Simulation summary

When RbNbO3 with the defect pyrochlore structure (fully relaxed) is calculated with LDA (remark: not checked against measurements; the perovskite cell is probably only metastable; the defect-pyrochlore cell's phonons weren't tested), the energy relative to perovskite is 124.1 meV per formula unit.